{"compound": "amorphous In-Ga-Zn-O (In:Ga:Zn = 1:1:2)", "system": "O atom (neighbours Ga at 1.83 Å (which has 4 O), Zn at 1.91 Å (4 O), Zn at 1.94 Å (4 O), Zn at 2.50 Å (5 O)), defect-free, quenched sample 1, rearranged to a lower form, 1 eV broadening, energy scale calibrated to ZnO's measured peak", "method": "r²SCAN with a full core hole", "remark": "such values missed their lab check; a learned potential made the glass", "rising-edge energy at 0.25 Mb in the O K-edge absorption spectrum [eV]": 532.52, "O K-edge XAS centroid (528–548 eV) [eV]": 538.59, "energy of the 1st of 4 peaks in the oxygen K-edge X-ray absorption spectrum [eV]": 534.6, "position of the 2nd of 4 oxygen K-edge absorption peaks [eV]": 536.6, "O K-edge XAS peak energy E_peak (3rd of 4) [eV]": 544.0, "E_peak (O K-edge XAS, peak 4 of 4) [eV]": 547.2}
{"compound": "methylated amorphous SiO2 as a model for SiOCH, with 2.8 Si–CH3 nm⁻² and 1.4 OH nm⁻²", "system": "reaction AlH3(NMe3) → AlH3* + NMe3 (AlH3(NMe3) = trihydrido(trimethylamine)aluminium), 1.45 nm² cell, gas at 10 Pa", "method": "transition-state theory on optB88-vdW//r²SCAN+rVV10", "remark": "r2SCAN+rVV10 missed its lab check on sticking probabilities; one patch of a glass that a learned potential made; the saddle may be that of another motion; the slab may have a lower form; with estimated vibrations", "log₁₀ of the net reaction rate per surface site (s⁻¹) at 150 °C, side reactions ignored": -1.3, "log₁₀ of the net reaction rate per surface site (s⁻¹) at 250 °C, side reactions ignored": -0.8, "log₁₀ of the net reaction rate per surface site (s⁻¹) at 350 °C, side reactions ignored": -0.6, "log₁₀ of the net reaction rate per surface site (s⁻¹) at 450 °C, side reactions ignored": -0.6}
{"compound": "gaseous SiMe2(NHtBu)⁻", "system": "singlet, anion of: (tert-butylamido)dimethylsilicon", "method": "ωB97X-D3(BJ)", "Hirshfeld atomic charge of Si [e]": -0.08, "minimum Hirshfeld partial charge on any one CH3 ligand [e]": -0.28, "most positive Hirshfeld ligand charge q(CH3) [e]": -0.27, "Hirshfeld charge on the tert-butylamido ligand [e]": -0.37}
{"compound": "m-zirconium dioxide", "system": "substitutional S impurity at the O site, on the O site with 3 Zr neighbours at a mean 2.09 Å, net spin 0 μB at charge +6 and 1 μB at charge +5, in a metastable form at charge +6", "method": "DD-r²SCAN", "remark": "it has rearranged away from the named sites; one charge is never the lowest (negative U); an unsure charge correction; one vibration describes it poorly; the host also self-traps holes; such barriers missed their lab check, and real ones can be far lower", "classical hole capture barrier at charge +5 from the configuration coordinate diagram [eV]": 0.31, "hole capture barrier from Marcus theory (initial charge state +5) [eV]": 0.01}
{"compound": "gas-phase reaction TeH(OMe) → TeH + OMe", "method": "CCSD(T)//PBE0-D3(BJ)", "remark": "not checked against measurements; spin-orbit coupling is treated only roughly", "BDE at 298 K [kJ/mol]": 202.8}
{"compound": "the reaction CH2OH* → CH2* + OH* on Si-terminated MnP-type RhSi(011) (axes b < a < c)", "method": "rev-vdW-DF2", "remark": "not checked against measurements", "surface reaction energy ΔE, each adsorbate in its own cell [eV]": -1.18}
{"compound": "Ir(111)-(2×2) with 0.25 ML of O in fcc sites", "system": "surface Ir atom (bonded to 9 Ir, and to 2 C of the adsorbate; 1.1 Å below the adsorbate-free surface's top heavy atom; one of 2 alike) beside the adsorbed product of the step RuCp2 → Ru(C5H5)* + C5H5*, coverage 0.98 per nm²", "method": "r²SCAN on r²SCAN+rVV10 geometries", "remark": "the product may have lower forms", "Bader charge on Ir in the ground state [e]": 0.07, "final-state partial charge on Ir from Bader analysis, including the charge of the core hole [e]": -0.09, "highest minus lowest initial-state Ir 4f7/2 core-level shift (CLS) among like atoms [eV]": 0.10}
{"compound": "the gas-phase dissociation PbI4 → PbI3 + I", "method": "ωB97M-V//ωB97X-D3(BJ)", "remark": "not checked against measurements", "bond strength (BDE, 0 K) [eV]": 1.52}
{"compound": "the gas-phase dissociative ionization e⁻ + Ru(CO)3(NH3) → Ru(CO)3 + NH3⁺ + 2 e⁻", "method": "r²SCAN-D4//ωB97X-D3(BJ)", "remark": "not checked against measurements", "Eth (thermochemical, 0 K) [eV]": 11.43}
{"compound": "alpha-aluminum oxide", "system": "substitutional S impurity at the O site, net spin 1 μB at charge +3 and 0 μB at charge +2, in a metastable form at charge +3", "method": "DFT (r2SCAN)", "remark": "one charge is never the lowest (negative U); one charge would lose its carrier to a band", "mass-weighted atomic displacement between the relaxed +3 and +2 charge states [amu^½ Å]": 2.24, "maximum ionic displacement between the +3 and +2 charge states [angstrom]": 0.29}
{"compound": "3C-SiC (F-43m) with P on 6.25% of the Si sites (3.0×10²¹ cm⁻³)", "system": "periodic array of neutral dopants, at the undoped r2SCAN lattice, no spin-orbit coupling", "method": "TASK on r²SCAN geometries", "remark": "not checked against measurements", "doped-to-undoped band velocity ratio at the Fermi surface, corrected for supercell band folding": 0.98, "spectral weight of the unfolded band at the Fermi surface [%]": 98, "P contribution to the band at the Fermi level [%]": 9.4, "band weight on replaced host atom (undoped, at FS) [%]": 4.7}
{"compound": "alpha-gallium(III) oxide", "space_group": "No. 167", "system": "Ti in an interstitial position", "method": "r²SCAN with HSE06 band edges", "remark": "a lower state may be missing; the guest may have taken a host atom's site; less sure for a partly filled d or f shell; an unsure finite-size correction; a charge may not be stable; the host's gap may be too narrow", "(4+/3+) thermodynamic transition level above the valence band edge [eV]": 3.56, "(4+/3+) thermodynamic transition level below the conduction band edge [eV]": 1.08}
{"compound": "the gas-phase dissociation Se(OH) → Se + OH", "method": "CCSD(T)//ωB97X-D3(BJ)", "remark": "not checked against measurements", "bond strength (BDE, 0 K) [eV]": 2.77}
{"compound": "isolated neutral Ti–I atom pair", "system": "lowest electronic state found", "method": "scalar-relativistic r²SCAN", "relative energy E_rel of the second-lowest vs. the lowest electronic configuration found at 1.6 Å [eV]": 0.04, "relative energy E_rel of the second-lowest vs. the lowest electronic configuration found at 1.8 Å [eV]": 0.06, "relative energy E_rel of the second-lowest vs. the lowest electronic configuration found at 2 Å [eV]": 0.03, "relative energy E_rel of the second-lowest vs. the lowest electronic configuration found at 2.2 Å [eV]": 0.02, "relative energy E_rel of the second-lowest vs. the lowest electronic configuration found at 2.4 Å [eV]": 0.02}
{"compound": "loss of one H atom from adsorbed CH3CH2CH3 to the Ru(0001) surface, leaving CH3CH2CH2* and H*", "method": "r²SCAN+rVV10//rev-vdW-DF2", "remark": "the same calculation in rev-vdW-DF2 missed its lab check", "activation energy from the adsorbed reactant [eV]": 0.62, "apparent activation energy relative to the gas-phase reactant [eV]": 0.09}
{"compound": "amorphous In-Ga-Zn-O (In:Ga:Zn = 2:1:2)", "system": "O atom (bonded to 1 In, 1 Ga and 1 Zn; 2.82 Å from the defect) at an O vacancy holding one H (charge -1; as H on metal; the missing O was bonded to 3 In; nearest metals In at 2.1 Å, In at 2.1 Å, In at 2.2 Å, Ga at 3.3 Å and In at 3.3 Å)", "method": "DFT (r2SCAN)", "remark": "not checked against measurements; a learned potential made the glass; metals trap two of the electrons, and in HSE06 such forms are almost never as stable as charge +1; without the cell's charged background, about 0.2 eV higher per unit of positive charge; with the core hole its sign may differ", "ΔEB(O 1s, initial state) with respect to the pristine-film O average [eV]": -0.07, "O 1s binding energy shift in the initial-state approximation, relative to the same atom without the defect [eV]": -0.48}
{"compound": "NbP", "space_group": "I41md", "method": "optB88-vdW//rev-vdW-DF2", "remark": "not checked against measurements", "ΔGf at T = 200 °C (harmonic, reference states: solid Nb, black P) [eV atom⁻¹]": -0.962, "ΔGf at T = 300 °C (harmonic, reference states: solid Nb, black P) [eV atom⁻¹]": -0.953, "ΔGf at T = 400 °C (harmonic, reference states: solid Nb, black P) [eV atom⁻¹]": -0.944}
{"compound": "the gas-phase protolysis Pt(CH3)2(cod) + HCl → Pt(CH3)(cod)Cl + CH4", "system": "cod: 1,5-cyclooctadiene", "method": "PW6B95-D3(BJ)//ωB97X-D3(BJ)", "remark": "the same calculation in ωB97M-V missed its lab check on transition metals' reaction enthalpies", "ΔrH(298 K) [kJ/mol]": -128.4}
{"compound": "isolated Al atom on defective free-standing ML 1H-TaS2 (one V_S, upper S sublayer)", "system": "where it lands from above", "method": "rev-vdW-DF2", "remark": "the same calculation in r2SCAN+rVV10 missed its lab check", "z (mid-plane of the sheet = 0) [angstrom]": 1.98}
{"compound": "amorphous In-Ga-Zn-O (In:Ga:Zn = 5:1:6)", "system": "O atom (bonded to 3 In and 1 Zn; 3.03 Å from the defect) at interstitial H (charge -1; as H on metal; nearest metals In at 1.9 Å, Zn at 1.9 Å, Zn at 3.0 Å, In at 3.1 Å and In at 3.3 Å)", "method": "HSE06 on r²SCAN geometries", "remark": "such values missed their lab check; a learned potential made the glass; usually not the lowest form at this charge", "electric quadrupole coupling constant C_Q of the O-17 nucleus [MHz]": -3.96}
{"compound": "a-In-Zn-O (In:Zn = 1:2) containing an O_i defect", "system": "mean over sites", "method": "hybrid DFT (HSE06)", "remark": "a learned potential made the glass; not checked against measurements, and a related check on crystals missed; the RPA puts such levels lower in energy", "(0/2-) thermodynamic transition level below the conduction band edge [eV]": 0.65}
{"compound": "gas-phase dissociation GeCpCl3 → GeCl3 + Cp", "method": "PBE0-D3(BJ)//ωB97X-D3(BJ)", "remark": "not checked against measurements", "bond strength (BDE, 0 K) [eV]": 2.47}
{"compound": "gas-phase reaction ZrF(OMe)3 → ZrF(OMe)2 + OMe", "method": "PBE0-D3(BJ)", "remark": "not checked against measurements", "BDE at 298 K [kJ/mol]": 455.3, "entropy change of the reaction at 298 K and 1 bar [J/(mol K)]": 192}
{"compound": "4H-SiC(0001), with one H on each top Si atom", "system": "etch step (*C)3SiH + HF(g) + HF(g) → (*C)3SiF + HF(g) + H2(g) (HF replacing H, with a second HF as the proton's relay), 0.98 nm² cell", "method": "r²SCAN+rVV10", "remark": "on the hexagonally stacked one of this polytype's two terraces; charges from the smooth valence density", "net atomic charge of the reacting Si in the TS from Bader analysis [e]": 2.76}